Simulation summary

At the r²SCAN level, orthorhombic Ga4 In1 N5 [Cmc2₁] shows a κ_L along the highest-κ direction at 300 K (r2SCAN, BTE) of 83.35 W/m-K.

At the r²SCAN level, tetragonal Al2 F2 O4 Si1 [P4₂/mnm] (temperature: 300, grain: 20) shows a κ_L along the highest-κ direction at 300 K (r2SCAN, BTE) of 25.31 W/m-K, a κ_L (avg., isotopically pure, 300 K, r2SCAN-BTE) of 24.71 W/m-K, a Γ_4ph/Γ_total of heat-carrying phonons at 300 K (r2SCAN, BTE) of 5.4 %, a MFP below which phonons contribute 50% of κ_lat at 300 K (r²SCAN, BTE) of 26.8 nm, a lattice thermal conductivity κ_a at 300 K from r2SCAN BTE calculations of 25.31 W/m-K and a b-axis κ_l at T = 300 K obtained by solving the BTE with the r²SCAN functional of 25.31 W/m-K. As measured, Al2 F2 O4 Si1 (topaz, Pnma) has a thermal conductivity of 23.4 W/(m K) (273 K, natural mineral).

At the r²SCAN level, monoclinic C1 Ga3 N3 Si1 [Pm] shows a κ_L along the highest-κ direction at 300 K (r2SCAN, BTE) of 152.75 W/m-K.

At the r²SCAN level, cubic Be1 Se4 Zn3 [P4̄3m] (temperature: 300) shows a κ_L along the highest-κ direction at 300 K (r2SCAN, BTE) of 15.83 W/m-K, a κ_L (avg., isotopically pure, 300 K, r2SCAN-BTE) of 17.09 W/m-K, a Γ_4ph/Γ_total of heat-carrying phonons at 300 K (r2SCAN, BTE) of 13.4 %, a MFP below which phonons contribute 50% of κ_lat at 300 K (r²SCAN, BTE) of 124.0 nm, a lattice thermal conductivity κ_a at 300 K from r2SCAN BTE calculations of 15.83 W/m-K and a b-axis κ_l at T = 300 K obtained by solving the BTE with the r²SCAN functional of 15.83 W/m-K.

At the r²SCAN level, tetragonal Fe1 Ge2 Ni1 V2 [P4̄m2] (temperature: 300) shows a κ_L along the highest-κ direction at 300 K (r2SCAN, BTE) of 25.91 W/m-K, a κ_L (avg., isotopically pure, 300 K, r2SCAN-BTE) of 26.11 W/m-K, a Γ_4ph/Γ_total of heat-carrying phonons at 300 K (r2SCAN, BTE) of 3.0 %, a MFP below which phonons contribute 50% of κ_lat at 300 K (r²SCAN, BTE) of 59.1 nm, a lattice thermal conductivity κ_a at 300 K from r2SCAN BTE calculations of 25.91 W/m-K and a b-axis κ_l at T = 300 K obtained by solving the BTE with the r²SCAN functional of 25.91 W/m-K.

At the r²SCAN level, rhombohedral Al4 Cd1 P4 S1 [R3m] (temperature: 300) shows a κ_L along the highest-κ direction at 300 K (r2SCAN, BTE) of 28.73 W/m-K, a κ_L (avg., isotopically pure, 300 K, r2SCAN-BTE) of 21.73 W/m-K, a Γ_4ph/Γ_total of heat-carrying phonons at 300 K (r2SCAN, BTE) of 10.5 %, a MFP below which phonons contribute 50% of κ_lat at 300 K (r²SCAN, BTE) of 59.9 nm, a lattice thermal conductivity κ_a at 300 K from r2SCAN BTE calculations of 28.73 W/m-K and a b-axis κ_l at T = 300 K obtained by solving the BTE with the r²SCAN functional of 28.73 W/m-K.

According to r2SCAN+rVV10, hexagonal antiperovskite Ba₃SbN [P6₃/mmc] (temperature: 300) has a κ_L along the highest-κ direction at 300 K (r2SCAN, BTE) of 2.63 W/m-K, a κ_L (avg., isotopically pure, 300 K, r2SCAN-BTE) of 1.46 W/m-K, a Γ_4ph/Γ_total of heat-carrying phonons at 300 K (r2SCAN, BTE) of 13.6 %, a MFP below which phonons contribute 50% of κ_lat at 300 K (r²SCAN, BTE) of 6.6 nm, a lattice thermal conductivity κ_a at 300 K from r2SCAN BTE calculations of 0.87 W/m-K and a b-axis κ_l at T = 300 K obtained by solving the BTE with the r²SCAN functional of 0.87 W/m-K.

According to r²SCAN, orthorhombic Al1 As1 Ge2 O8 [Immm] (temperature: 300, grain: 20) has a κ_L along the highest-κ direction at 300 K (r2SCAN, BTE) of 39.42 W/m-K, a κ_L (avg., isotopically pure, 300 K, r2SCAN-BTE) of 33.24 W/m-K, a Γ_4ph/Γ_total of heat-carrying phonons at 300 K (r2SCAN, BTE) of 2.3 %, a MFP below which phonons contribute 50% of κ_lat at 300 K (r²SCAN, BTE) of 74.4 nm, a lattice thermal conductivity κ_a at 300 K from r2SCAN BTE calculations of 28.27 W/m-K and a b-axis κ_l at T = 300 K obtained by solving the BTE with the r²SCAN functional of 29.56 W/m-K.

At the r²SCAN level, tetragonal Hg2 K1 O12 Sr2 V3 [I4₁/acd] (temperature: 300) shows a κ_L along the highest-κ direction at 300 K (r2SCAN, BTE) of 1.44 W/m-K, a κ_L (avg., isotopically pure, 300 K, r2SCAN-BTE) of 1.31 W/m-K, a Γ_4ph/Γ_total of heat-carrying phonons at 300 K (r2SCAN, BTE) of 10.1 %, a MFP below which phonons contribute 50% of κ_lat at 300 K (r²SCAN, BTE) of 8.9 nm, a lattice thermal conductivity κ_a at 300 K from r2SCAN BTE calculations of 1.44 W/m-K and a b-axis κ_l at T = 300 K obtained by solving the BTE with the r²SCAN functional of 1.44 W/m-K.

At the r²SCAN level, MoBO3 [R-3c] (temperature: 300) (remark: without scattering by spins) shows a κ_L along the highest-κ direction at 300 K (r2SCAN, BTE) of 34.18 W/m-K, a κ_L (avg., isotopically pure, 300 K, r2SCAN-BTE) of 35.40 W/m-K, a lattice thermal conductivity κ_a at 300 K from r2SCAN BTE calculations of 34.18 W/m-K, a b-axis κ_l at T = 300 K obtained by solving the BTE with the r²SCAN functional of 34.18 W/m-K and a c-axis lattice thermal conductivity at 300 K from the Boltzmann transport equation with r2SCAN of 30.61 W/m-K.

At the r2SCAN+rVV10 level, monoclinic Bi4 Pb7 Se2 Te11 [C2/m] shows a κ_L along the highest-κ direction at 300 K (r2SCAN, BTE) of 0.67 W/m-K.

At the r²SCAN level, monoclinic Al1 Ga1 Rb2 Sn4 [P2₁] (temperature: 300) shows a κ_L along the highest-κ direction at 300 K (r2SCAN, BTE) of 0.98 W/m-K, a κ_L (avg., isotopically pure, 300 K, r2SCAN-BTE) of 0.88 W/m-K, a Γ_4ph/Γ_total of heat-carrying phonons at 300 K (r2SCAN, BTE) of 10.5 %, a MFP below which phonons contribute 50% of κ_lat at 300 K (r²SCAN, BTE) of 21.0 nm, a lattice thermal conductivity κ_a at 300 K from r2SCAN BTE calculations of 0.70 W/m-K and a b-axis κ_l at T = 300 K obtained by solving the BTE with the r²SCAN functional of 0.95 W/m-K.

At the r²SCAN level, AcAs [Fm-3m] (temperature: 300) shows a κ_L along the highest-κ direction at 300 K (r2SCAN, BTE) of 10.05 W/m-K, a κ_L (avg., isotopically pure, 300 K, r2SCAN-BTE) of 10.05 W/m-K, a Γ_4ph/Γ_total of heat-carrying phonons at 300 K (r2SCAN, BTE) of 12.0 %, a MFP below which phonons contribute 50% of κ_lat at 300 K (r²SCAN, BTE) of 48.2 nm, a lattice thermal conductivity κ_a at 300 K from r2SCAN BTE calculations of 10.05 W/m-K and a b-axis κ_l at T = 300 K obtained by solving the BTE with the r²SCAN functional of 10.05 W/m-K.

According to r²SCAN, orthorhombic As3 Cs1 Ge1 Rb4 [Pnma] (temperature: 300) has a κ_L along the highest-κ direction at 300 K (r2SCAN, BTE) of 0.48 W/m-K, a κ_L (avg., isotopically pure, 300 K, r2SCAN-BTE) of 0.38 W/m-K, a Γ_4ph/Γ_total of heat-carrying phonons at 300 K (r2SCAN, BTE) of 13.1 %, a MFP below which phonons contribute 50% of κ_lat at 300 K (r²SCAN, BTE) of 10.6 nm, a lattice thermal conductivity κ_a at 300 K from r2SCAN BTE calculations of 0.28 W/m-K and a b-axis κ_l at T = 300 K obtained by solving the BTE with the r²SCAN functional of 0.48 W/m-K.

At the r²SCAN level, monoclinic lithium triniobate [P2₁/c] shows a κ_L along the highest-κ direction at 300 K (r2SCAN, BTE) of 3.43 W/m-K.

At the r²SCAN level, monoclinic N6 Re2 W1 Zr1 [C2] (temperature: 300) (remark: without scattering by electrons) shows a κ_L along the highest-κ direction at 300 K (r2SCAN, BTE) of 72.62 W/m-K, a κ_L (avg., isotopically pure, 300 K, r2SCAN-BTE) of 59.51 W/m-K, a lattice thermal conductivity κ_a at 300 K from r2SCAN BTE calculations of 66.58 W/m-K, a b-axis κ_l at T = 300 K obtained by solving the BTE with the r²SCAN functional of 72.62 W/m-K and a c-axis lattice thermal conductivity at 300 K from the Boltzmann transport equation with r2SCAN of 33.42 W/m-K.